First-principles data

PBE predicts that Na2 O4 Os1 (space group No. 189) (-3.6% biaxial strain in (0001), no Poisson relaxation) (remark: doubtful: the gap is so narrow that the bands may be inverted) has an electron band mass of 8.18 m_0.
PBEsol predicts that Sc2AlGaN4 (space group P3m1) has an electron band mass of 0.29 m_0.
rev-vdW-DF2 predicts that Ge2 S1 Se1 (space group No. 31) has an electron band mass of 0.28 m_0.
PBEsol predicts that Cu2 Ge1 O2 (space group No. 15) has an electron band mass of 0.47 m_0.
PBEsol gives Cu2 O2 Pb1 (space group No. 15) an electron band mass of 0.39 m_0.
optB88-vdW gives Cd3 S5 Se1 Zn3 (space group No. 8) (biaxially strained by +1% in the (001) plane) an electron band mass of 0.14 m_0.
LDA predicts that pyrargyrite Ag3SbS3 (space group No. 161) (biaxially strained by +2.4% in the (0001) plane) has an electron band mass of 0.43 m_0.
PBE predicts that K1 Nb1 O2 S1 (space group No. 99) (remark: doubtful) has an electron band mass of 0.51 m_0.
PBE predicts that Ge1 O4 Si1 (space group No. 4) has an electron band mass of 0.59 m_0.
LDA gives Ga2 In1 O6 Sc1 (space group No. 164) (shear strain of +1.5% between the [0001] and [1-100] directions) an electron band mass of 0.28 m_0.
PBEsol predicts that Ge2 O8 Si1 Sn1 (space group No. 156) has an electron band mass of 0.40 m_0.
PBE+D3(BJ) gives Mo1 S1 Se1 (space group No. 187) an electron band mass of 0.65 m_0.
r²SCAN gives Zn4SnSiO8 (space group F-43m) an electron band mass of 0.27 m_0.
r²SCAN predicts that Ba2 O9 Sr1 Ti3 (space group No. 38) has an electron band mass of 0.82 m_0.
PBEsol gives Al2 Ga1 In1 O6 (space group No. 146) (external pressure of 5 GPa) an electron band mass of 0.31 m_0.
PBE gives KLiTa2O6 (space group Amm2) an electron band mass of 0.49 m_0.
r²SCAN+D4 predicts that Cd1 Mg2 O6 Zn3 (space group No. 156) (biaxially strained by +1.2% in the (11-20) plane) has an electron band mass of 0.28 m_0.
PBE+D3(BJ) predicts that In8 S1 Se7 (space group No. 156) has an electron band mass of 0.07 m_0.
AM05 predicts that Hf1 O4 Sn1 (space group No. 65) (biaxially strained by +0.8% in the (100) plane) has an electron band mass of 0.31 m_0.
revPBE predicts that ZrSiN2O (space group Cc) has an electron band mass of 2.15 m_0.
r²SCAN predicts that K2NaCl3 (space group I4/mmm) (-1% biaxial strain in the (001) plane) has an electron band mass of 0.45 m_0.
r²SCAN+rVV10 predicts that Cd1 S6 Sn5 (space group No. 6) (biaxially strained by -0.75% in the (010) plane) has an electron band mass of 0.40 m_0.
PBE+D3(BJ) gives Al4TeSe2S (space group P3m1) an electron band mass of 0.46 m_0.
GFN1-xTB (tight binding) gives C4 Hf1 Si3 (space group No. 156) (remark: doubtful) an electron band mass of 2.80 m_0.
r²SCAN gives Ba1 O6 Sr1 Ti2 (space group No. 123) an electron band mass of 0.61 m_0.
PBE+D4 gives Al1 Ga1 Mg1 O4 (space group No. 74) an electron band mass of 0.33 m_0.
PBEsol gives Ba2TiSnO6 (space group P4/mmm) (+1% uniaxial strain along [001]) an electron band mass of 0.39 m_0.
PBE gives ScIn2GaO6 (space group R3) (+2% uniaxial strain along [1-100], other dimensions held) an electron band mass of 0.28 m_0.
LDA predicts that Hf2 O12 Si2 Sn1 Zr1 (space group No. 5) (uniaxial [010] strain of -1%) has an electron band mass of 0.89 m_0.
PBE gives Hg1 Mg2 Te4 Zn1 (space group No. 8) an electron band mass of 0.10 m_0.
SCAN predicts that HfZrO4 (space group Pc) (+0.8% biaxial strain in the (001) plane) has an electron band mass of 2.17 m_0.
PBEsol gives H4 Na2 Pt1 (space group No. 139) (+3% biaxial strain in (100), no Poisson relaxation) an electron band mass of 0.53 m_0.